Calculations on a surface Si atom (bonded to 3 Co and 2 Si, and to Cl and Zr of the adsorbate; level with the adsorbate-free surface's top heavy atom; one of 2 alike) beside intact adsorbed ZrCl4 on Si-terminated bare CoSi2(111) surface (outermost trilayer Si-Co-Si) (coverage 0.91 × 10¹⁴ cm⁻²) with r2SCAN+rVV10 (remark: at best metastable, as a reacted form is lower) yield a shortest Si–Co bond length of 2.24 Å, a longest Si-Co bond distance of 2.28 Å, a shortest Si–Si bond length of 2.56 Å, a longest Si–Si bond length of 2.58 Å, a Si–Cl bond length to the adsorbate of 2.31 Å and a Si–Zr bond length to the adsorbate of 3.01 Å.